DFT results

Q: What does GGA-PBEsol give for Sc₂Y₂AlN₅ [R3m] (P = 15 GPa)?
A: The volume change is -6.470 %.

Q: What does r²SCAN give for HfTaMoC₃ [P3̄m1] (P = 20 GPa)?
A: The volume change is -5.594 %.

Q: What does GGA-PBEsol give for Cs₂Cu₂TiSe₄ [P4₂/mcm] (P = 0.5 GPa)?
A: The volume change is -1.444 %.

Task: estimate the GGA-PBE result for TiWN₂ [R3̄m] (P = 3 GPa).
Answer: volume change -0.923 %

Task: estimate the rev-vdW-DF2 result for In₂PI [P6̄m2] (P = 1 GPa).
Answer: volume change -6.327 %

Q: What does GGA-PBE give for TaMo₃N₄ [R3̄m] (P = 12 GPa)?
A: The volume change is -3.397 %.

Task: estimate the GGA-PBE result for pyrargyrite Ag₃SbS₃ (P = 1.5 GPa).
Answer: volume change -5.714 %

Task: estimate the GGA-PBE result for wurtzite InAs [P6₃mc] (P = 2 GPa).
Answer: volume change -3.716 %

Q: What does PBE+D3(BJ) give for VW2MoS8 [P3m1] (at 2 GPa)?
A: The volume change is -3.368 %.

Task: estimate the GGA-PBE result for Pb₂TiSnO₆ [P4/mmm] (P = 6 GPa).
Answer: volume change -3.446 %

Task: estimate the r²SCAN result for CuCdInO₃ [P3m1] (P = 10 GPa).
Answer: volume change -6.516 %

Q: What does r²SCAN+D3(BJ) give for In₂Ga₂N₃As [P3m1] (P = 4 GPa)?
A: The volume change is -4.971 %.